First-principles data

Crystal; System; Functional; Remark; Bader charge of C (ground state) [e]; Bader charge of C (with the core hole, counting its charge) [e]; Adsorbate's gain of Bader electrons with the core hole (which overstates the charge transfer)
amorphous InGaZnO₄ with 6.9 OH groups/nm²; "C atom (in CH4GaO; bonded to 3 H and Ga) of the adsorbed product of the step O-GaMe2* + H2O → O-GaMe(OH)* + CH4 (earlier: GaMe3 binds at O-H and loses Me as CH4), adsorbate coverage of 0.86 per nm²"; r2SCAN on r2SCAN+rVV10 geometries; "one small patch, and a learned potential made the glass; the surface is metastable, as it has a lower form; the product may have lower forms"; -0.45; -1.21; 0.23